Calculated properties

zirconium(IV) oxide (ZrO2), migration of the Ga interstitial, monoclinic, charge state +1 / RPA+ on HSE06's orbitals (remark: this method missed its lab check) / E_mig for diffusion along [1 0 1] 2.73 eV
carborundum (SiC), migration of the Ga interstitial, 3C, charge state +3 / CCSD(T) embedded in RPA+ (remark: The region's orbitals weren't clearly set apart from the rest in both structures, so the two regions may not be alike; this method missed its lab check) / E_mig for diffusion in three dimensions 2.71 eV
titanium(IV) oxide (TiO2), migration of the F interstitial, anatase, charge state -1 / r2SCAN (remark: this method missed its lab check) / E_mig for diffusion in three dimensions 0.16 eV
diamond cubic elemental silicon (Fd-3m), migration of the Si vacancy, path: the easiest / r2SCAN on a learned potential's paths / E_m 0.45 eV
disilicon dinitride oxide (Si2N2O) (Cmc2_1), migration of the Fe interstitial, orthorhombic, charge state 0, unpaired electrons: 2 / HSE06 / migration barrier height along [0 0 1] 0.52 eV
boron nitride (BN), migration of the Hf interstitial, zinc-blende, charge state +2 / r2SCAN (remark: this method missed its lab check) / E_mig for diffusion in three dimensions 3.82 eV
Sc2O3, Mg migration by the interstitial mechanism, bixbyite, charge +2 / HSE06 (remark: 1 of the search's elastic bands or relaxations gave no result, which could hide a lower path; this method missed its lab check) / E_mig for diffusion in three dimensions 1.54 eV
diindium trioxide (In2O3), V_In-mediated Ga_In diffusion, bixbyite, charge state -3 / RPA+ on HSE06's orbitals (remark: this method missed its lab check) / E_mig for diffusion in three dimensions 1.91 eV
zinc monosulfide (ZnS), migration of the Ga interstitial, zinc-blende, charge state +1 / RPA+ on r2SCAN's orbitals (remark: this method missed its lab check) / E_mig for diffusion in three dimensions 0.26 eV
gallium monophosphide (GaP), migration of the Ni interstitial, zinc-blende, charge state 0 / r2SCAN / E_mig for diffusion in three dimensions 0.66 eV
ordered Hf0.5Zr0.5O2 (Pc), migration of the Cr interstitial, ordered ferroelectric, charge state +3, unpaired electrons: 3 / r2SCAN / migration barrier height along [1 0 0] 3.29 eV / E_m in the (0 1 0) plane (upper bound) 3.85 eV / three-dimensional diffusion barrier (upper limit) 4.00 eV
aluminum(III) oxide (Al2O3) (C2/m), migration of the F interstitial, θ-phase, charge state -1 / r2SCAN / migration barrier height along [0 1 0] 0.69 eV / E_m in the (0 0 1) plane (upper bound) 1.80 eV / three-dimensional diffusion barrier (upper limit) 2.20 eV